Calculated properties

Compound  Symmetry  Functional  Average volume per atom [A^3/atom]
hexagonal AlB7N8  P-6m2, No. 187  r²SCAN+D3(BJ)  9.8